Relaxed structures from a DFT study of Ge on Sb's site at the Ga core of the 30° Shockley partial in GaSb (F-43m)

They can include metastable forms and reference structures, such as a clean host or a free molecule. Learned potentials proposed many of the starting structures, and made any amorphous part.

The defect in the dipole's cell (Ga288GeSb287, charge +1), relaxed in r2SCAN:
576
Lattice="23.1983 -21.2788 1.0439 21.9976 21.2788 -0.9209 0 0 17.3492" pbc="T T T"
Sb 13.511 10.191 -0.395
Ga 16.037 11.059 -0.253
Ga 31.076 11.063 -0.315
Sb 18.603 6.639 -0.199
Sb 26.131 6.621 -0.166
Ga 21.114 7.511 -0.165
Ga 28.628 7.499 -0.223
Sb 21.083 10.169 -0.182
Sb 28.592 10.153 -0.231
Ga 23.589 11.045 -0.178
Sb 16.063 13.724 -0.228
Ga 18.583 14.597 -0.154
Ga 26.089 14.587 -0.172
Sb 23.712 3.083 -0.076
Ga 18.673 3.984 -0.124
Ga 26.208 3.966 -0.104
Sb 23.589 13.705 -0.142
Sb 26.117 17.245 -0.092
Sb 18.643 17.258 -0.072
Ga 21.165 18.153 -0.041
Ga 23.837 0.428 0.056
Ga 16.462 0.451 0.062
Sb 14.018 -0.48 0.152
Ga 14.038 -3.143 0.307
Ga 29.087 -3.104 0.259
Sb 34.223 -3.877 0.411
Ga 11.61 -6.827 0.501
Ga 34.225 -6.558 0.527
Sb 11.627 -4.213 0.507
Sb 9.078 -7.582 0.636
Ga 6.605 -3.128 0.767
Ga 36.765 -3.06 0.912
Sb 6.649 -0.45 0.93
Ga 4.212 0.484 1.044
Sb 44.591 -0.458 1.178
Ga 42.112 0.443 1.245
Sb 4.566 3.125 1.304
Sb 36.936 -0.41 1.413
Ga 7.122 3.995 1.372
Sb 7.181 6.655 1.479
Ga 37.318 4.048 1.622
Sb 37.358 6.689 1.664
Ga 9.717 7.507 1.693
Sb 12.359 3.049 1.831
Sb 34.835 3.208 1.829
Ga 32.364 7.561 1.801
Sb 32.342 10.201 1.826
Ga 12.257 11.101 1.754
Ga 14.865 3.98 1.95
Sb 14.808 6.641 1.861
Sb 29.891 6.627 1.935
Sb 17.307 10.179 1.929
Ga 27.34 11.034 1.946
Sb 10.365 -0.673 2.004
Ga 29.959 3.968 2.004
Sb 22.373 6.625 2.013
Ga 17.326 7.519 1.954
Ga 24.876 7.501 2.003
Sb 24.841 10.157 1.988
Ga 19.822 11.054 1.983
Sb 19.835 13.715 2.019
Sb 27.329 13.688 1.978
Ga 22.345 14.596 2.036
Sb 32.525 -0.448 2.132
Sb 19.944 3.092 2.069
Sb 27.47 3.083 2.068
Ga 22.447 3.969 2.08
Sb 22.395 17.256 2.124
Ga 24.901 18.152 2.102
Sb 25.14 -0.456 2.215
Ga 20.101 0.441 2.247
Ga 27.636 0.427 2.172
Ga 22.763 -17.265 2.346
Sb 17.611 -0.448 2.292
Ga 12.734 0.441 2.264
Sb 20.261 -18.169 2.384
Sb 22.836 -14.61 2.434
Ga 25.347 -13.722 2.443
Ga 22.838 -6.641 2.445
Sb 22.779 -3.985 2.375
Ga 17.758 -3.103 2.4
Ga 25.286 -3.11 2.379
Ga 17.851 -13.711 2.499
Sb 17.857 -11.059 2.526
Sb 25.374 -11.064 2.477
Ga 20.356 -10.177 2.478
Ga 27.89 -10.184 2.522
Sb 20.334 -7.521 2.461
Sb 27.885 -7.525 2.496
Ga 15.316 -6.662 2.539
Sb 15.275 -4.006 2.485
Sb 30.362 -3.981 2.48
Ga 32.878 -3.067 2.525
Ga 30.404 -6.641 2.574
Ga 10.335 -3.262 2.614
Sb 32.942 -11.092 2.685
Ga 12.851 -10.223 2.663
Sb 12.836 -7.58 2.694
Sb 35.476 -7.5 2.737
Ga 34.814 0.693 2.669
Ga 7.824 -6.714 2.822
Sb 7.839 -4.07 2.881
Ga 38.007 -6.656 2.978
Ga 8.109 0.457 2.992
Sb 38.062 -3.993 3.065
Ga 40.606 -3.132 3.157
Sb 3.047 -0.457 3.216
Ga 0.573 0.456 3.284
Sb 40.887 -0.476 3.402
Ga 38.415 0.387 3.513
Sb 8.431 3.072 3.528
Sb 38.54 3.08 3.738
Ga 10.998 3.889 3.923
Sb 10.994 6.579 3.894
Ga 36.115 7.554 3.852
Ga 33.633 4.162 3.989
Sb 33.593 6.771 3.982
Ga 13.514 7.504 4.006
Sb 13.515 10.182 3.952
Ga 31.094 11.053 4.02
Sb 18.596 6.632 4.14
Ga 28.639 7.509 4.111
Sb 28.599 10.163 4.104
Ga 16.036 11.06 4.088
Sb 16.056 13.727 4.12
Sb 16.15 3.094 4.163
Sb 31.216 3.081 4.161
Ga 18.666 3.974 4.217
Ga 26.212 3.965 4.233
Sb 26.143 6.622 4.169
Ga 21.108 7.509 4.173
Sb 21.083 10.168 4.154
Ga 23.59 11.048 4.159
Sb 23.6 13.709 4.193
Ga 18.578 14.595 4.192
Ga 26.104 14.594 4.163
Sb 26.152 17.256 4.241
Ga 31.291 0.397 4.317
Sb 23.718 3.085 4.259
Sb 18.636 17.256 4.291
Ga 21.152 18.15 4.308
Sb 28.816 -0.46 4.398
Sb 21.399 -0.449 4.401
Ga 16.294 0.448 4.431
Ga 23.889 0.432 4.379
Sb 23.997 -18.16 4.511
Ga 26.519 -17.258 4.524
Ga 21.519 -3.104 4.536
Sb 13.791 -0.474 4.545
Ga 19.02 -17.274 4.569
Sb 26.597 -14.601 4.617
Ga 21.586 -13.723 4.611
Sb 21.604 -11.065 4.644
Ga 24.111 -10.182 4.642
Sb 24.096 -7.524 4.624
Ga 19.081 -6.645 4.631
Sb 19.024 -3.99 4.566
Sb 26.554 -3.994 4.573
Ga 14.01 -3.124 4.647
Ga 29.066 -3.107 4.617
Sb 19.087 -14.615 4.65
Ga 29.122 -13.719 4.682
Sb 29.16 -11.056 4.706
Ga 16.608 -10.184 4.705
Sb 16.586 -7.533 4.694
Ga 26.61 -6.651 4.652
Sb 14.122 -11.089 4.799
Ga 31.687 -10.174 4.828
Sb 31.702 -7.499 4.773
Ga 11.547 -6.653 4.847
Sb 34.246 -3.883 4.779
Ga 34.225 -6.568 4.872
Sb 11.523 -3.981 4.86
Sb 9.071 -7.576 4.974
Ga 6.664 -3.142 5.097
Ga 36.815 -3.09 5.243
Sb 6.914 -0.475 5.208
Ga 34.897 0.69 5.184
Ga 4.414 0.456 5.335
Sb 44.508 -0.459 5.552
Ga 42.027 0.446 5.638
Sb 4.593 3.113 5.631
Sb 37.185 -0.471 5.701
Ga 7.136 3.986 5.692
Sb 7.191 6.65 5.805
Ga 37.346 4.054 5.92
Sb 37.368 6.692 5.999
Ga 9.723 7.506 6.024
Sb 34.877 3.191 6.082
Ga 12.256 11.103 6.093
Sb 12.32 3.03 6.189
Sb 14.795 6.624 6.208
Ga 32.357 7.57 6.184
Sb 32.341 10.208 6.184
Ga 14.846 3.957 6.296
Ga 29.95 3.972 6.313
Sb 22.376 6.626 6.347
Sb 29.885 6.631 6.277
Ga 17.317 7.508 6.293
Ga 24.878 7.5 6.335
Sb 17.304 10.17 6.266
Sb 24.839 10.156 6.323
Ga 19.82 11.046 6.32
Ga 27.339 11.03 6.284
Sb 27.324 13.682 6.321
Sb 32.752 -0.392 6.424
Sb 19.949 3.093 6.404
Sb 27.464 3.082 6.411
Ga 22.451 3.97 6.416
Sb 19.84 13.707 6.355
Ga 22.349 14.594 6.369
Ga 24.912 18.157 6.428
Ga 20.127 0.442 6.542
Sb 22.405 17.254 6.456
Sb 17.645 -0.452 6.562
Sb 25.106 -0.459 6.584
Ga 27.59 0.426 6.562
Sb 20.247 -18.167 6.729
Ga 22.753 -17.263 6.69
Sb 22.778 -3.987 6.72
Ga 17.759 -3.107 6.723
Ga 25.285 -3.112 6.727
Sb 22.831 -14.607 6.775
Ga 17.858 -13.707 6.832
Ga 25.341 -13.714 6.784
Sb 25.375 -11.056 6.815
Ga 20.357 -10.175 6.819
Sb 20.332 -7.521 6.805
Sb 27.895 -7.513 6.835
Ga 22.835 -6.643 6.788
Sb 15.277 -4.011 6.803
Sb 30.388 -3.958 6.82
Ga 12.569 0.425 6.765
Sb 17.859 -11.056 6.866
Ga 27.893 -10.174 6.864
Ga 15.322 -6.666 6.864
Ga 30.418 -6.624 6.92
Ga 32.909 -3.028 6.884
Sb 32.944 -11.094 7.025
Ga 12.851 -10.227 6.966
Sb 12.839 -7.585 6.959
Sb 35.469 -7.498 7.087
Ga 10.305 -3.257 7.138
Ga 7.817 -6.724 7.167
Ga 37.999 -6.653 7.331
Sb 7.815 -4.084 7.255
Sb 38.04 -3.989 7.44
Ga 40.579 -3.121 7.511
Sb 3.104 -0.451 7.478
Ga 7.937 0.483 7.497
Ga 0.627 0.457 7.564
Sb 10.289 -0.665 7.75
Sb 40.764 -0.456 7.8
Sb 8.392 3.095 7.885
Ga 38.272 0.472 7.961
Sb 38.51 3.134 8.092
Sb 10.983 6.588 8.237
Ga 36.112 7.559 8.187
Ga 10.976 3.902 8.274
Ga 33.647 4.003 8.304
Sb 33.628 6.661 8.308
Ga 13.506 7.512 8.346
Sb 13.51 10.19 8.294
Sb 28.592 10.154 8.443
Ga 16.037 11.056 8.424
Ga 31.076 11.063 8.36
Sb 16.169 3.09 8.499
Sb 31.186 3.102 8.492
Sb 18.603 6.639 8.477
Sb 26.131 6.621 8.508
Ga 21.114 7.511 8.509
Ga 28.627 7.5 8.451
Sb 21.083 10.168 8.493
Ga 23.589 11.045 8.497
Sb 16.063 13.72 8.456
Sb 23.589 13.704 8.534
Ga 18.583 14.595 8.523
Ga 26.089 14.587 8.502
Ga 31.432 0.453 8.587
Sb 23.712 3.083 8.599
Ga 18.673 3.984 8.551
Ga 26.208 3.966 8.573
Sb 26.117 17.245 8.583
Sb 18.644 17.256 8.622
Ga 21.166 18.152 8.641
Sb 28.928 -0.453 8.7
Ga 23.837 0.428 8.733
Ga 16.462 0.451 8.736
Sb 24.009 -18.16 8.84
Ga 26.529 -17.26 8.849
Sb 14.018 -0.48 8.826
Sb 21.344 -0.45 8.751
Ga 19.014 -17.271 8.916
Sb 26.603 -14.603 8.945
Sb 19.007 -3.986 8.905
Sb 26.578 -3.983 8.913
Ga 21.503 -3.104 8.873
Sb 19.082 -14.612 8.992
Ga 21.583 -13.723 8.952
Ga 29.129 -13.729 9.013
Sb 21.608 -11.064 8.983
Sb 29.162 -11.062 9.042
Ga 16.596 -10.187 9.044
Ga 24.115 -10.178 8.982
Sb 16.569 -7.533 9.034
Sb 24.105 -7.52 8.961
Ga 19.065 -6.643 8.971
Ga 26.618 -6.641 8.99
Ga 14.037 -3.143 8.981
Ga 29.101 -3.105 8.971
Sb 14.099 -11.069 9.136
Sb 31.699 -7.496 9.121
Ga 31.685 -10.171 9.167
Ga 11.61 -6.827 9.176
Ga 34.222 -6.559 9.225
Sb 11.627 -4.213 9.182
Sb 34.212 -3.876 9.16
Sb 9.078 -7.582 9.311
Ga 6.605 -3.128 9.442
Ga 36.764 -3.06 9.61
Sb 6.649 -0.45 9.605
Ga 4.212 0.484 9.719
Sb 44.592 -0.459 9.856
Ga 42.113 0.442 9.929
Sb 4.566 3.125 9.979
Ga 7.121 3.996 10.048
Sb 36.931 -0.409 10.093
Sb 7.181 6.657 10.155
Ga 37.318 4.045 10.302
Sb 37.358 6.686 10.34
Ga 9.716 7.511 10.369
Ga 12.251 11.121 10.435
Sb 12.359 3.049 10.507
Sb 34.835 3.205 10.503
Sb 14.808 6.64 10.538
Ga 32.364 7.561 10.475
Sb 32.342 10.202 10.5
Ga 14.865 3.98 10.626
Sb 29.89 6.63 10.61
Ga 17.326 7.52 10.63
Sb 17.306 10.18 10.607
Ga 27.34 11.035 10.62
Sb 10.365 -0.672 10.678
Sb 19.943 3.092 10.744
Sb 27.47 3.082 10.743
Ga 29.957 3.973 10.682
Sb 22.373 6.625 10.688
Ga 24.876 7.501 10.678
Sb 24.841 10.157 10.662
Ga 19.821 11.054 10.658
Sb 19.834 13.714 10.697
Sb 27.33 13.688 10.652
Ga 22.343 14.595 10.712
Sb 32.541 -0.501 10.824
Ga 22.447 3.969 10.755
Sb 22.396 17.255 10.803
Ga 24.903 18.152 10.778
Sb 25.14 -0.456 10.891
Ga 12.734 0.441 10.939
Ga 20.1 0.441 10.921
Ga 27.636 0.426 10.852
Ga 22.762 -17.266 11.023
Sb 22.777 -3.985 11.049
Sb 17.611 -0.448 10.966
Sb 20.261 -18.17 11.061
Sb 22.836 -14.609 11.11
Ga 25.347 -13.721 11.119
Sb 20.334 -7.522 11.135
Ga 22.837 -6.642 11.12
Ga 17.757 -3.103 11.074
Ga 25.284 -3.111 11.055
Ga 17.85 -13.712 11.174
Sb 17.857 -11.06 11.201
Sb 25.375 -11.063 11.152
Ga 20.355 -10.177 11.153
Ga 27.891 -10.18 11.199
Sb 27.889 -7.521 11.173
Ga 15.316 -6.662 11.214
Sb 15.274 -4.006 11.159
Sb 30.419 -3.968 11.172
Ga 12.851 -10.223 11.338
Ga 30.404 -6.626 11.27
Ga 10.336 -3.262 11.288
Sb 32.942 -11.089 11.364
Sb 12.836 -7.58 11.368
Sb 35.457 -7.48 11.445
Ga 32.986 -3.115 11.394
Ga 34.802 0.694 11.354
Ga 7.824 -6.714 11.497
Ga 37.991 -6.647 11.65
Sb 7.839 -4.07 11.556
Ga 8.109 0.458 11.666
Sb 38.028 -3.989 11.775
Ga 40.577 -3.135 11.839
Sb 3.048 -0.457 11.891
Ga 0.573 0.456 11.961
Sb 40.879 -0.479 12.079
Ga 38.402 0.372 12.204
Sb 8.431 3.073 12.202
Sb 38.536 3.07 12.418
Ga 36.115 7.555 12.526
Ga 10.998 3.891 12.598
Sb 10.994 6.581 12.569
Sb 13.512 10.188 12.626
Ga 33.631 4.162 12.662
Sb 33.593 6.772 12.656
Ga 13.513 7.51 12.68
Ga 31.094 11.053 12.694
Sb 16.15 3.093 12.838
Sb 31.215 3.079 12.832
Sb 18.596 6.632 12.815
Sb 26.142 6.623 12.843
Ga 21.108 7.508 12.848
Ga 28.638 7.512 12.785
Sb 21.083 10.168 12.829
Sb 28.598 10.165 12.779
Ga 23.59 11.048 12.834
Ga 16.033 11.069 12.762
Sb 16.046 13.735 12.795
Ga 26.104 14.594 12.838
Sb 23.717 3.086 12.933
Ga 18.666 3.974 12.892
Ga 26.211 3.965 12.907
Sb 23.6 13.708 12.868
Ga 18.568 14.596 12.866
Sb 26.154 17.255 12.916
Ga 31.298 0.394 12.98
Sb 18.628 17.257 12.965
Ga 21.146 18.15 12.982
Sb 28.822 -0.467 13.07
Sb 21.398 -0.449 13.075
Ga 16.294 0.447 13.105
Ga 23.887 0.432 13.052
Sb 23.998 -18.159 13.187
Ga 19.014 -17.278 13.246
Ga 26.52 -17.255 13.199
Sb 19.022 -3.99 13.24
Sb 26.556 -3.994 13.245
Ga 21.516 -3.104 13.209
Sb 13.791 -0.474 13.22
Sb 19.086 -14.618 13.326
Sb 26.599 -14.599 13.291
Ga 21.584 -13.725 13.286
Sb 21.603 -11.066 13.319
Ga 24.11 -10.182 13.316
Sb 24.095 -7.525 13.298
Ga 26.607 -6.651 13.325
Ga 19.08 -6.645 13.306
Ga 14.01 -3.125 13.322
Ga 29.073 -3.118 13.285
Ga 29.123 -13.712 13.357
Sb 29.167 -11.048 13.38
Ga 16.608 -10.184 13.38
Sb 16.586 -7.533 13.368
Sb 31.736 -7.473 13.445
Sb 14.122 -11.089 13.473
Ga 31.691 -10.148 13.502
Ga 11.548 -6.652 13.522
Ga 34.223 -6.381 13.538
Sb 11.523 -3.981 13.534
Ge 34.235 -3.889 13.475
Sb 9.072 -7.576 13.649
Ga 6.666 -3.142 13.772
Ga 36.608 -3.14 13.897
Sb 6.915 -0.475 13.883
Ga 34.897 0.691 13.871
Ga 4.415 0.457 14.009
Sb 44.505 -0.459 14.227
Ga 42.022 0.444 14.313
Sb 4.594 3.115 14.305
Sb 37.161 -0.516 14.372
Ga 7.137 3.988 14.366
Sb 7.193 6.652 14.479
Ga 37.342 4.056 14.593
Sb 37.368 6.694 14.674
Ga 9.724 7.513 14.697
Sb 34.875 3.193 14.756
Ga 12.253 11.129 14.76
Sb 12.32 3.03 14.863
Sb 14.796 6.624 14.88
Sb 29.884 6.633 14.949
Ga 32.358 7.569 14.859
Sb 17.303 10.173 14.939
Sb 32.341 10.207 14.859
Ga 14.846 3.957 14.97
Ga 29.949 3.975 14.98
Sb 22.376 6.625 15.022
Ga 17.317 7.51 14.967
Ga 24.879 7.5 15.01
Sb 24.84 10.156 14.998
Ga 19.82 11.047 14.994
Ga 27.339 11.03 14.959
Sb 19.838 13.708 15.027
Sb 27.324 13.682 14.996
Ga 22.347 14.594 15.043
Sb 32.752 -0.419 15.076
Sb 19.949 3.093 15.079
Sb 27.463 3.082 15.083
Ga 22.451 3.97 15.091
Sb 22.406 17.254 15.127
Ga 24.913 18.157 15.101
Sb 17.645 -0.453 15.237
Ga 20.127 0.441 15.217
Ga 27.589 0.426 15.227
Sb 25.105 -0.459 15.256
Sb 20.246 -18.169 15.403
Ga 22.752 -17.264 15.364
Sb 22.83 -14.607 15.449
Sb 22.774 -3.987 15.392
Ga 17.759 -3.107 15.398
Ga 25.28 -3.112 15.394
Ga 32.969 -3.084 15.401
Ga 12.569 0.425 15.44
Ga 17.858 -13.706 15.506
Ga 25.34 -13.714 15.458
Sb 17.859 -11.056 15.541
Sb 25.375 -11.056 15.489
Ga 20.357 -10.175 15.493
Ga 27.892 -10.173 15.536
Sb 20.331 -7.521 15.48
Sb 27.897 -7.513 15.507
Ga 15.322 -6.666 15.539
Ga 22.834 -6.643 15.461
Sb 15.277 -4.011 15.478
Sb 30.409 -3.95 15.481
Ga 12.851 -10.226 15.64
Sb 12.839 -7.584 15.634
Ga 30.417 -6.614 15.572
Sb 32.946 -11.088 15.693
Sb 35.457 -7.473 15.724
Ga 7.818 -6.725 15.841
Ga 10.306 -3.257 15.813
Sb 7.816 -4.084 15.93
Ga 37.982 -6.636 16.006
Sb 38.005 -3.971 16.066
Ga 40.551 -3.12 16.173
Sb 3.105 -0.45 16.152
Ga 0.627 0.458 16.237
Ga 7.938 0.484 16.171
Sb 10.29 -0.665 16.425
Sb 40.753 -0.455 16.471
Ga 38.253 0.468 16.609
Sb 8.393 3.096 16.559
Sb 38.506 3.13 16.762
Ga 10.976 3.903 16.947
Sb 10.983 6.589 16.909
Ga 36.112 7.561 16.861
Ga 33.647 4.004 16.975
Sb 33.627 6.662 16.983
Ga 13.507 7.513 17.016
Ga 31.426 0.455 17.216
Sb 16.169 3.09 17.173
Sb 31.184 3.104 17.158
Sb 28.924 -0.451 17.367
Sb 21.344 -0.45 17.426
Sb 24.009 -18.16 17.514
Ga 26.53 -17.259 17.523
Ga 21.504 -3.104 17.547
Ga 19.01 -17.273 17.589
Sb 26.603 -14.603 17.619
Ga 21.582 -13.724 17.626
Sb 24.103 -7.521 17.635
Ga 19.065 -6.643 17.646
Sb 19.007 -3.986 17.58
Sb 26.568 -3.985 17.579
Sb 19.081 -14.613 17.666
Ga 29.129 -13.728 17.686
Sb 21.607 -11.065 17.657
Sb 29.163 -11.062 17.714
Ga 16.596 -10.187 17.718
Ga 24.114 -10.179 17.655
Sb 16.569 -7.533 17.709
Ga 26.617 -6.643 17.658
Sb 14.098 -11.067 17.811
Ga 31.686 -10.17 17.835
Sb 31.701 -7.495 17.778
